DFT results

compound & system & theory & remark & thermochemical threshold energy at 0 K [eV] \\
\hline
neutral loss of OH on electron ionization of gaseous NiO(OH) (products: NiO⁺ + OH + 2 e⁻) & - & r2SCAN-D4//ωB97X-D3(BJ) & not checked against measurements & 12.82 \\
gas-phase ion-pair formation e⁻ + (CH2SiH3)2 → CH2SiH3⁺ (rearranged) + CH2SiH3⁻ + e⁻ & parent molecule: 1,4-disilabutane & r2SCAN-D4//ωB97X-D3(BJ) & not checked against measurements & 9.46 \\
dissociative electron ionisation of an isolated NFCl molecule giving neutral NF, Cl⁺ and 2 outgoing electrons & - & r2SCAN-D4//ωB97X-D3(BJ) & not checked against measurements & 15.15 \\
gas-phase dissociative ionization e⁻ + SiMe2(OMe) → SiMe2 + OCH3⁺ (rearranged) + 2 e⁻ & - & B2GP-PLYP-D3(BJ)//ωB97X-D3(BJ) & not checked against measurements & 11.00 \\
gas-phase dissociative electron attachment e⁻ + Hthd → (CH3)2CC(OH)CHC(O)C(CH3)3⁻ + CH3 & parent molecule: 2,2,6,6-tetramethyl-3,5-heptanedione (enol) & ωB97M-V//ωB97X-D3(BJ) & not checked against measurements & 1.30 \\
dissociation of an isolated C$_2$F$_3$ molecule into C$_2$F$_2$ and F⁻ upon capture of a free electron & parent molecule: trifluorovinyl radical & PBE0-D3(BJ)//ωB97X-D3(BJ) & not checked against measurements & 0.11 \\
gas-phase dissociative electron attachment e⁻ + 1-C4F8 → CF2CFCF2CF2⁻ + F & parent molecule: octafluoro-1-butene & PBE0-D3(BJ)//ωB97X-D3(BJ) & not checked against measurements & 3.47 \\
gas-phase EI fragmentation PH$_2$(SH) + e⁻ → [PH(SH)]⁺ + H + 2e⁻ & - & ωB97M-V//ωB97X-D3(BJ) & not checked against measurements & 11.25 \\
gas-phase dissociative ionization e⁻ + GeH2(thf) → GeH(thf)⁺ + H + 2 e⁻ & thf: tetrahydrofuran & B2GP-PLYP-D3(BJ)//ωB97X-D3(BJ) & not checked against measurements & 8.67 \\
the gas-phase dissociative ionization e⁻ + SiH3(NsBu2) → SiH3⁺ + NsBu2 + 2 e⁻ & - & ωB97M-V//ωB97X-D3(BJ) & not checked against measurements & 11.72 \\
gas-phase ion-pair formation e⁻ + La(vinyl)Cl2 → LaCl2⁺ + C2H3⁻ + e⁻ & - & ωB97M-V//ωB97X-D3(BJ) & not checked against measurements & 8.70 \\
gas-phase dissociative electron attachment e⁻ + HfCpF → HfF⁻ + Cp & - & PBE0-D3(BJ)//ωB97X-D3(BJ) & not checked against measurements & 4.13 \\
I⁻ formation from gaseous WI$_2$ by electron-induced ion-pair dissociation, leaving WI⁺ & - & PBE0-D3(BJ)//ωB97X-D3(BJ) & not checked against measurements & 7.85 \\
the gas-phase ion-pair formation e⁻ + OsOF2 → OsF2⁺ + O⁻ + e⁻ & - & ωB97M-V//ωB97X-D3(BJ) & not checked against measurements & 13.99 \\
gas-phase EI fragmentation SiCl$_2$(CO) + e⁻ → [SiCl(CO)]⁺ + Cl + 2e⁻ & - & PBE0-D3(BJ)//ωB97X-D3(BJ) & not checked against measurements & 11.35 \\
gas-phase ion-pair formation e⁻ + Si(SiMe3)F2 → Si(SiMe3)F⁺ + F⁻ + e⁻ & - & CCSD(T)//ωB97X-D3(BJ) & not checked against measurements & 9.61 \\